## ordered AlP₀.₂As₀.₄Sb₀.₄ (I4̄m2, tetragonal), on the lattice of Ga5PAs2Sb2
WC results
average electron effective mass: 0.19 m0

## ordered CuBS₀.₅Se₁.₅ (P1, triclinic)
DFT (r2SCAN) results
average electron effective mass: 0.43 m0

## Ni₃O₇Zn (R3̄, rhombohedral), -1% biaxial strain in the (0001) plane
DFT (PBEsol) results
average electron effective mass: 1.58 m0

## La₂NaTe₄Tl (P2/m, monoclinic)
DFT (r2SCAN) results
remark: doubtful
average electron effective mass: 0.63 m0

## HfPtS₈Sn₂ (P2/m, monoclinic)
r2SCAN+D3(BJ) results
remark: doubtful
average electron effective mass: 0.86 m0

## AgC₂N₃ (Cmcm, orthorhombic), +1% uniaxial strain along [001]
hybrid DFT (HSE06) results
average electron effective mass: 0.43 m0

## Ca5S4Se (C2/m), +2.25% shear strain between [001] and [010]
DFT (r2SCAN) results
remark: doubtful
average electron effective mass: 0.42 m0

## CaNaP (F4̄3m, cubic)
DFT (PBEsol) results
average electron effective mass: 0.66 m0

## MgCd3S2TeSe (Pm), on the lattice of MgZn3S2TeSe
DFT (PBEsol) results
average electron effective mass: 0.15 m0

## ordered Mg₀.₂Cd₀.₄Hg₀.₄S (R3m, rhombohedral), at 4 GPa
revTPSS results
average electron effective mass: 0.10 m0

## B₂InN₃ (P6₃/m, hexagonal)
DFT (LDA) results
average electron effective mass: 0.28 m0

## C9H11ClN2O (P-1), at 2 GPa
r2SCAN+D4 results
remark: doubtful
average electron effective mass: 4.95 m0

## Bi₂KNbO₆ (R3, rhombohedral)
DFT (PBEsol) results
remark: doubtful: two programs disagree under PBEsol
average electron effective mass: 1.73 m0

## Ga2SeSTe (Cc), +4.5% shear strain between [010] and [001]
DFT (r2SCAN) results
remark: doubtful
average electron effective mass: 0.40 m0

## C₁₂H₁₂CrO₆ (R3, rhombohedral), at 1.5 GPa
optB86b-vdW results
remark: doubtful: the result may have an error that comes from the set-up or the analysis
average electron effective mass: 4.29 m0

## CSe₂ (Cmce, orthorhombic), at 3 GPa
HLE16 results
average electron effective mass: 1.00 m0

## CaGe₄O₉ (C2, monoclinic)
DFT (r2SCAN) results
average electron effective mass: 0.36 m0

## WSe2 (P-6m2), at 2 GPa
GFN1-xTB (tight binding) results
average electron effective mass: 0.53 m0

## SrSnHf2O6 (R3)
SCAN results
remark: doubtful
average electron effective mass: 1.33 m0

## HfO₈Sn₃ (C222, orthorhombic)
DFT (r2SCAN) results
average electron effective mass: 0.34 m0

## MgB2Se4 (I4/m)
hybrid DFT (HSE06) results
average electron effective mass: 0.50 m0

## Ge₃Mg₂O₆Zn (Pm, monoclinic)
DFT (LDA) results
average electron effective mass: 0.56 m0

## CaO₆SnTi₂ (P4mm, tetragonal)
DFT (r2SCAN) results
remark: doubtful
average electron effective mass: 0.99 m0

## C₂H₆S₂ (P2₁2₁2₁, orthorhombic)
r2SCAN+D3(BJ)-ATM results
average electron effective mass: 1.46 m0

## C₂F₄ (P2₁/c, monoclinic), at 2 GPa
HSE06+D3 results
average electron effective mass: 1.47 m0

## H₃Li₃MoO₃ (R3, rhombohedral)
DFT (PBEsol) results
remark: doubtful
average electron effective mass: 3.54 m0

## RhC₆N₆H₃ (P3̄1m, trigonal), +2.4% biaxial strain in the (0001) plane, other dimensions held
rVV10 results
remark: doubtful
average electron effective mass: 2.02 m0

## AgHfS₄Sc (Imma, orthorhombic), on the lattice of ScAgHfSe4
DFT (PBEsol) results
average electron effective mass: 0.37 m0

## ordered Ga₀.₆₂₅Al₀.₃₇₅As (R3m, rhombohedral), +1% uniaxial strain along [11-20]
DFT (r2SCAN) results
average electron effective mass: 0.08 m0

## 33R-SiC (R3m), at 4 GPa
DFT (PBEsol) results
average electron effective mass: 0.48 m0
lab value: SiC (alpha, wurtzite, P63mc) at ambient pressure: electron mass = 0.6 m_e (300 K)

## ordered Sr₀.₂₅Ca₀.₇₅O₃ (C2, monoclinic)
optB88-vdW results
average electron effective mass: 1.51 m0

## Cl₂O (I4₁/amd, tetragonal), at 0.5 GPa
rev-vdW-DF2 results
average electron effective mass: 0.62 m0